## Ta₂AsP, (010) slab, about 8 Å thick ({100} on the underlying tetragonal axes), with Bi for the outermost As
r²SCAN+SOC results
work function: 4.39 eV

## TiNiSi₂, (001) slab, about 10 Å thick (on the ordered crystal's own axes), with Ta for the outermost Ti
r²SCAN results
work function: 4.03 eV

## In₂SSe₂, lead-for-indium substitution (next to 1 S and 3 Se) in a sheet, 25% Pb
vdW-DF-cx results
remark: doubtful
work function: 6.01 eV

## Ni2GeSi (space group Pmn21), (100) surface, 10.2 Å film
GGA-PBEsol results
work function: 4.81 eV

## marcasite FeTe2 (space group Pnnm), (010) surface, 15.4 Å film
GGA-PBE results
work function: 4.54 eV

## TiVSi₄ (space group Amm2, No. 38), (0 1 0) facet, 8.7 Å film
GGA-PBE results
work function: 4.43 eV

## Al₂Cu, (110) slab, about 12 Å thick
GGA-PBEsol results
work function: 4.54 eV

## Sn₂PbSi (space group R3m, No. 160), (11-20) facet, 4.5 Å film
r²SCAN results
work function: 4.34 eV